[r2SCAN+rVV10] single Cs atom on suspended graphene with a one-ring pore (six C atoms removed) and O substituted at its 6 rim sites (remark: this method missed its lab check): binding energy (at its deepest site, against the free atom, positive if bound) = 2.38 eV, energy relative to the free atom (at the transition state for passing through) = -2.05 eV, energy relative to bulk Cs (at its deepest site) = -1.60 eV, energy relative to bulk Cs (at the transition state for passing through) = -1.28 eV, energy relative to an adatom on the pristine sheet (at its deepest site) = -0.63 eV, energy relative to an adatom on the pristine sheet (at the transition state for passing through) = -0.31 eV